Simulation summary

## amorphous mixed oxide of indium, gallium and zinc in the atomic proportions 2:2:1, O atom (bonded to 1 In, 2 Ga and 1 Zn at 1.86 to 2.57 Å), quenched structure 8, no defects
HSE06 on r2SCAN geometries results
remark: such values missed their lab check; a learned potential made the glass
oxygen-17 quadrupolar coupling C_Q: 4.06 MHz

## amorphous InGaZnO4 cooled from the melt at 270 K/ps, O atom (bonded to 2 In and 1 Zn at 1.87 to 2.10 Å), quenched structure 4, no defects
HSE06 on r2SCAN geometries results
remark: such values missed their lab check; a learned potential made the glass
oxygen-17 quadrupolar coupling C_Q: 3.68 MHz

## amorphous mixed oxide of indium, gallium and zinc in the atomic proportions 1:2:1, O atom (bonded to 1 In, 2 Ga and 1 Zn; 3.02 Å from the defect) at interstitial H (charge -1; as a hydroxyl; nearest metals Zn at 2.4 Å, Ga at 2.5 Å, Zn at 2.6 Å, Ga at 2.7 Å and Zn at 2.7 Å)
LAK on r2SCAN geometries results
remark: such values missed their lab check; a learned potential made the glass; it may ionize in a larger cell; metals trap two of the electrons, and in HSE06 such forms are almost never as stable as charge +1
oxygen-17 quadrupolar coupling C_Q: -0.41 MHz

## amorphous mixed oxide of indium, gallium and zinc in the atomic proportions 1:4:1, O atom (bonded to 1 In and 2 Ga; 2.68 Å from the defect) at interstitial H (charge +1; as a hydroxyl; nearest metals In at 2.4 Å, Ga at 2.5 Å, Ga at 2.6 Å, Ga at 2.8 Å and Ga at 3.0 Å)
HSE06 on r2SCAN geometries results
remark: such values missed their lab check; a learned potential made the glass
oxygen-17 quadrupolar coupling C_Q: 6.03 MHz

## amorphous mixed oxide of indium, gallium and zinc in the atomic proportions 5:1:3, O atom (bonded to 3 In and 1 Zn; 3.60 Å from the defect) at interstitial H (charge -1; as a hydroxyl; nearest metals Zn at 2.6 Å, In at 2.6 Å, Zn at 3.0 Å, In at 3.0 Å and In at 3.2 Å)
LAK on r2SCAN geometries results
remark: such values missed their lab check; a learned potential made the glass; it may ionize in a larger cell; metals trap two of the electrons, and in HSE06 such forms are almost never as stable as charge +1; includes a lasting rearrangement of the glass
oxygen-17 quadrupolar coupling C_Q: 2.39 MHz

## amorphous In-Ga-Zn oxide (In:Ga:Zn = 1:1:2), O atom (bonded to 2 In, 1 Ga and 1 Zn; 2.82 Å from the defect) at an O vacancy holding one H (charge +1; as H on metal; the missing O was bonded to 1 In, 1 Ga and 1 Zn; nearest metals Ga at 1.6 Å, In at 2.1 Å, Zn at 2.4 Å, Zn at 3.2 Å and Zn at 3.3 Å)
LAK on r2SCAN geometries results
remark: such values missed their lab check; a learned potential made the glass
oxygen-17 quadrupolar coupling C_Q: -1.95 MHz

## amorphous In-Ga mixed oxide with a molar In-to-Ga ratio of 1:2, O atom (of a hydroxyl; neighbours Ga at 1.95 Å (which has 5 O), In at 2.29 Å (5 O); H at 0.972 Å; 0.97 Å from the defect) at interstitial H (charge -1; as a hydroxyl; nearest metals Ga at 2.4 Å, In at 2.5 Å, In at 2.8 Å, Ga at 2.9 Å and Ga at 3.0 Å)
HSE06 on r2SCAN geometries results
remark: such values missed their lab check; a learned potential made the glass; it may ionize in a larger cell; metals trap two of the electrons, and in HSE06 such forms are almost never as stable as charge +1
oxygen-17 quadrupolar coupling C_Q: -5.67 MHz
asymmetry ηQ of the quadrupole coupling tensor: 0.49

## amorphous In-Ga mixed oxide with a molar In-to-Ga ratio of 2:1, O atom (bonded to 3 In; 3.73 Å from the defect) at an O vacancy holding two H (charge 0; as two H on metals; the missing O was bonded to 3 In and 1 Ga; nearest metals Ga at 1.9 Å, In at 2.2 Å, In at 2.3 Å, In at 2.5 Å and In at 3.4 Å)
LAK on r2SCAN geometries results
remark: such values missed their lab check; a learned potential made the glass
oxygen-17 quadrupolar coupling C_Q: -2.85 MHz

## amorphous Ga-Zn mixed oxide with a molar Ga-to-Zn ratio of 1:1, O atom (bonded to 1 Ga and 3 Zn; to 1 Ga and 2 Zn without the defect; 2.68 Å from the defect) at an O vacancy holding one H (charge -1; as H on metal; the missing O was bonded to 2 Ga and 1 Zn; nearest metals Ga at 1.9 Å, Zn at 1.9 Å, Ga at 2.4 Å, Zn at 3.2 Å and Ga at 3.3 Å)
LAK on r2SCAN geometries results
remark: such values missed their lab check; a learned potential made the glass; metals trap two of the electrons, and in HSE06 such forms are almost never as stable as charge +1
oxygen-17 quadrupolar coupling C_Q: 2.36 MHz

## amorphous In-Ga-Zn oxide (In:Ga:Zn = 1:3:2), O atom (bonded to 2 Ga and 1 Zn; 3.54 Å from the defect) at an O vacancy holding one H (charge +1; as H on metal; the missing O was bonded to 1 In and 2 Ga; nearest metals Ga at 1.8 Å, In at 2.1 Å, Ga at 2.8 Å, Ga at 3.2 Å and Ga at 3.2 Å)
HSE06 on r2SCAN geometries results
remark: such values missed their lab check; a learned potential made the glass
oxygen-17 quadrupolar coupling C_Q: 4.32 MHz

## Ga2O3 (amorphous), O atom (bonded to 3 Ga at 1.82 to 1.95 Å) (the lower in coupling of 2 such), quenched structure 2, no defects
r2SCAN with semicore states results
remark: such values missed their lab check; a learned potential made the glass
oxygen-17 quadrupolar coupling C_Q: 4.41 MHz

## amorphous mixed oxide of indium, gallium and zinc in the atomic proportions 3:1:1, O atom (bonded to 2 In and 1 Ga at 1.81 to 2.18 Å), quenched structure 1, no defects
r2SCAN with semicore states results
remark: such values missed their lab check; a learned potential made the glass
oxygen-17 quadrupolar coupling C_Q: 4.24 MHz

## amorphous mixed oxide of indium, gallium and zinc in the atomic proportions 2:3:1, O atom (bonded to 2 In and 1 Ga; 3.68 Å from the defect) at an O vacancy (charge 0; the missing O was bonded to 2 In, 1 Ga and 1 Zn; nearest metals Ga at 1.6 Å, In at 1.7 Å, Zn at 2.1 Å, In at 2.5 Å and In at 3.5 Å)
r²SCAN results
remark: such values missed their lab check; a learned potential made the glass
oxygen-17 quadrupolar coupling C_Q: 5.76 MHz
asymmetry ηQ of the quadrupole coupling tensor: 0.43

## amorphous mixed oxide of indium, gallium and zinc in the atomic proportions 5:1:6, O atom (neighbours Ga at 1.88 Å (which has 4 O), In at 2.11 Å (5 O), In at 2.25 Å (6 O); 3.24 Å from the defect) at an O vacancy holding one H (charge -1; as H on metal; the missing O was bonded to 2 In and 2 Zn; nearest metals Zn at 2.0 Å, Zn at 2.1 Å, In at 2.1 Å, In at 2.3 Å and In at 3.7 Å)
LAK on r2SCAN geometries results
remark: such values missed their lab check; a learned potential made the glass; metals trap two of the electrons, and in HSE06 such forms are almost never as stable as charge +1; includes a lasting rearrangement of the glass
oxygen-17 quadrupolar coupling C_Q: 2.34 MHz
asymmetry ηQ of the quadrupole coupling tensor: 0.70

## amorphous In-Zn mixed oxide with a molar In-to-Zn ratio of 2:1, O atom (bonded to 3 In and 1 Zn at 1.92 to 2.23 Å), quenched structure 2, no defects
r²SCAN results
remark: such values missed their lab check; a learned potential made the glass
oxygen-17 quadrupolar coupling C_Q: -1.96 MHz
asymmetry ηQ of the quadrupole coupling tensor: 0.54

## amorphous In-Ga-Zn oxide (In:Ga:Zn = 4:2:3), O atom (bonded to 1 In and 2 Zn; 3.52 Å from the defect) at an O vacancy holding one H (charge +1; as H on metal; the missing O was bonded to 3 In; nearest metals In at 2.0 Å, In at 2.2 Å, In at 2.2 Å, Ga at 3.0 Å and Zn at 3.1 Å)
LAK on r2SCAN geometries results
remark: such values missed their lab check; a learned potential made the glass
oxygen-17 quadrupolar coupling C_Q: 3.85 MHz

## amorphous In-Ga mixed oxide with a molar In-to-Ga ratio of 1:5, O atom (bonded to 2 In and 1 Ga; 3.69 Å from the defect) at an O vacancy (charge +2; the missing O was bonded to 1 In and 3 Ga; nearest metals In at 2.0 Å, Ga at 2.2 Å, Ga at 2.4 Å, Ga at 2.8 Å and Ga at 3.3 Å)
LAK on r2SCAN geometries results
remark: such values missed their lab check; a learned potential made the glass; includes a lasting rearrangement of the glass
oxygen-17 quadrupolar coupling C_Q: 3.65 MHz

## amorphous mixed oxide of indium, gallium and zinc in the atomic proportions 1:3:6, O atom (bonded to 3 Ga; 2.65 Å from the defect) at interstitial H (charge -1; as H on metal; nearest metals Ga at 1.6 Å, Zn at 2.1 Å, In at 2.7 Å, Zn at 3.2 Å and Ga at 3.3 Å)
LAK on r2SCAN geometries results
remark: such values missed their lab check; a learned potential made the glass; usually not the lowest form at this charge; includes a lasting rearrangement of the glass
oxygen-17 quadrupolar coupling C_Q: 4.76 MHz

## amorphous In-Zn oxide (In:Zn = 1:3), O atom (bonded to 3 Zn; to 4 Zn without the defect; 1.72 Å from the defect) at interstitial H (charge +1; as a hydroxyl; nearest metals Zn at 2.5 Å, Zn at 2.5 Å, Zn at 2.5 Å, Zn at 2.6 Å and Zn at 2.7 Å)
r²SCAN results
remark: such values missed their lab check; a learned potential made the glass
oxygen-17 quadrupolar coupling C_Q: 3.28 MHz
asymmetry ηQ of the quadrupole coupling tensor: 0.63

## amorphous In-Zn oxide (In:Zn = 5:1), O atom (bonded to 3 In and 1 Zn; 3.80 Å from the defect) at interstitial H (charge +1; as a hydroxyl; nearest metals In at 2.6 Å, In at 2.7 Å, In at 2.9 Å, In at 3.0 Å and In at 3.2 Å)
r²SCAN results
remark: such values missed their lab check; a learned potential made the glass
oxygen-17 quadrupolar coupling C_Q: -2.07 MHz
asymmetry ηQ of the quadrupole coupling tensor: 0.37

## amorphous In-Ga mixed oxide with a molar In-to-Ga ratio of 1:1, O atom (bonded to 1 In and 2 Ga; 2.70 Å from the defect) at an O vacancy holding two H (charge +2; as one H on metal and a hydroxyl; the missing O was bonded to 2 In and 1 Ga; nearest metals Ga at 1.9 Å, In at 2.3 Å, In at 2.3 Å, Ga at 3.6 Å and In at 3.7 Å)
HSE06 on r2SCAN geometries results
remark: such values missed their lab check; a learned potential made the glass
oxygen-17 quadrupolar coupling C_Q: 6.10 MHz

## amorphous In-Ga-Zn oxide (In:Ga:Zn = 1:1:4), O atom (bonded to 2 In and 2 Zn at 1.94 to 2.63 Å), defect-free, quenched sample 2
r²SCAN results
remark: such values missed their lab check; a learned potential made the glass
oxygen-17 quadrupolar coupling C_Q: 3.76 MHz
asymmetry ηQ of the quadrupole coupling tensor: 0.28

## amorphous In2O3, O atom (bonded to 4 In at 2.11 to 2.30 Å) (the higher in coupling of 2 such), defect-free, quenched sample 3
r²SCAN results
remark: such values missed their lab check; a learned potential made the glass
oxygen-17 quadrupolar coupling C_Q: 2.28 MHz
asymmetry ηQ of the quadrupole coupling tensor: 0.23

## amorphous In-Ga-Zn oxide (In:Ga:Zn = 3:2:1), O atom (bonded to 1 In, 2 Ga and 1 Zn; 2.90 Å from the defect) at an O vacancy (charge +2; the missing O was bonded to 2 In, 1 Ga and 1 Zn; nearest metals Zn at 2.5 Å, In at 2.8 Å, Ga at 2.8 Å, In at 3.3 Å and In at 3.5 Å)
HSE06 on r2SCAN geometries results
remark: such values missed their lab check; a learned potential made the glass; includes a lasting rearrangement of the glass
oxygen-17 quadrupolar coupling C_Q: 1.01 MHz